With transition-state theory on ωB97M-V//r2SCAN+rVV10, we obtain for HfCl4 adsorbed on 4H-SiC(0001):H (one Si–H bond per topmost Si) (0.98 nm² cell, gas at 10 Pa) (remark: not checked against measurements; on the hexagonally stacked one of this polytype's two terraces) a log10 θ<sub>mol</sub>,eq (fractional, non-reactive) at 250 °C of -9.2.